Calculations on the (110) surface of cubic lithium antimonide (t_film = 13.9 Å) with optB88-vdW (remark: doubtful: it includes the strain energy of another functional's geometry) yield a surface energy of 0.65 J/m2. Calculations on the (11-20) surface of MoTiN2 (No. 187) (t_film = 5.7 Å) with DFT (PBEsol) yield a surface energy of 2.97 J/m2. With r²SCAN+rVV10, we obtain for the (001) surface of ordered Ta0.6Nb0.4 (No. 12) (t_film = 5.1 Å) (remark: doubtful: it includes the strain energy of another functional's geometry) a surface energy of 2.82 J/m2. Calculations on the (010) surface of NbTaO5 (No. 11) (t_film = 3.9 Å) with DFT (PBE) yield a surface energy of 0.52 J/m2. With PET-OMat-S (machine-learned potential), we obtain for the (10-10) surface of Sr4SSe3 (R-3m) (5.0 Å film) a surface energy of 0.67 J/m2. With DFT (PBEsol), we obtain for the (001) surface of MoW2Si6 (No. 21) (t_film = 19.9 Å) (remark: doubtful: it includes the strain energy of another functional's geometry) a surface energy of 2.26 J/m2. With EAM (force field), we obtain for the (11-20) surface of Ag3Pd (No. 187) (t_film = 8.4 Å) a surface energy of 1.20 J/m2. Calculations on the (11-20) surface of Mg2HgZn2Te5 (R3m) (9.1 Å film) with RPBE (remark: doubtful: it includes the strain energy of another functional's geometry) yield a surface energy of 0.17 J/m2. Calculations on the (11-20) surface of SrIn2SbP (P63mc) (6.6 Å film) with DFT (PBE) yield a surface energy of 0.58 J/m2. Calculations on the (100) surface of Fe3Co2Ni (Cmmm) (5.8 Å film) with MACE-MPA-0 (machine-learned potential) yield a surface energy of 2.24 J/m2. Calculations on the (111) surface of platinum (Pt) (t_film = 9.2 Å) with EAM (force field) yield a surface energy of 1.44 J/m2. In the lab, Pt (Fm-3m) shows a mean surface energy of 2.28 J/m² (polycrystal). With DFT (PBEsol), we obtain for the (001) surface of HfZrO4 (P21) (5.2 Å film) a surface energy of 2.20 J/m2. With DFT (PBEsol), we obtain for the (110) surface of Zr2CN (P4/mmm) (4.6 Å film) a surface energy of 1.81 J/m2. Calculations on the (100) surface of zirconium silicon telluride (ZrSiTe) (No. 129) (t_film = 5.5 Å) with PET-MAD-S 1.6 (machine-learned potential) yield a surface energy of 1.52 J/m2. With DFT (PBE), we obtain for the (010) surface of ordered NiGe0.5Si0.5 (No. 11) (t_film = 5.1 Å) a surface energy of 1.56 J/m2. With DFT (r2SCAN), we obtain for the (100) surface of ordered Ta0.25Nb0.75S2 (No. 65) (t_film = 12.7 Å) a surface energy of 0.41 J/m2. With DFT (PBE), we obtain for the (010) surface of IrHfSi2 (No. 31) (t_film = 11.5 Å) a surface energy of 1.66 J/m2. Calculations on the (010) surface of Ag2InSn (P21/m) (7.4 Å film) with DFT (r2SCAN) (remark: doubtful: it includes the strain energy of another functional's geometry) yield a surface energy of 0.48 J/m2. Calculations on the (100) surface of Sr4As2O (I4/mmm) (7.3 Å film) with DFT (r2SCAN) (remark: doubtful: it includes the strain energy of another functional's geometry) yield a surface energy of 0.90 J/m2. Calculations on the (010) surface of CoP2 (P21/c) (8.3 Å film) with DFT (PBE) yield a surface energy of 1.63 J/m2. With r²SCAN+D3(BJ), we obtain for the (100) surface of SnGeSiN4 (No. 11) (t_film = 14.2 Å) a surface energy of 2.25 J/m2. With rVV10, we obtain for the (101) surface of Ni2SrAs2 (No. 139) (t_film = 3.9 Å) (remark: doubtful: it includes the strain energy of another functional's geometry) a surface energy of 0.80 J/m2. Calculations on the (10-11) surface of CaAl2Si2-type Cd2BaAs2 (t_film = 3.5 Å) with PET-OMat-S (machine-learned potential) yield a surface energy of 0.39 J/m2. With revPBE, we obtain for the (010) surface of GaAl2Bi3 (Imm2) (6.7 Å film) (remark: doubtful: it includes the strain energy of another functional's geometry) a surface energy of 0.36 J/m2. Calculations on the (010) surface of Na4SbVAs4 (No. 23) (t_film = 7.0 Å) with PET-MAD-S 1.6 (machine-learned potential) yield a surface energy of 0.38 J/m2. With SevenNet-0 (machine-learned potential), we obtain for the (001) surface of B27 titanium monosilicide (t_film = 4.9 Å) a surface energy of 1.92 J/m2. With SevenNet-l3i5 (machine-learned potential), we obtain for the (001) surface of Na4OBr2 (I4/mmm) (7.3 Å film) a surface energy of 0.13 J/m2. With PET-OMat-S (machine-learned potential), we obtain for the (110) surface of Ta3Mo3N4 (P4mm) (6.5 Å film) a surface energy of 1.84 J/m2. Calculations on the (100) surface of ordered In0.4Al0.6As (No. 44) (t_film = 4.1 Å) with PET-OMAD-S+D3(BJ) (machine-learned potential) yield a surface energy of 0.82 J/m2. Calculations on the (100) surface of TaTiGeSi3 (No. 5) (t_film = 8.4 Å) with DFT (PBEsol) yield a surface energy of 2.05 J/m2. With DFT (PBEsol), we obtain for the (11-20) surface of Ag2CuAl (P3m1) (5.7 Å film) a surface energy of 1.26 J/m2. With PET-OMAD-S (machine-learned potential), we obtain for the (11-20) surface of ordered AlP0.5As0.25Sb0.25 (No. 160) (t_film = 6.0 Å) a surface energy of 0.80 J/m2.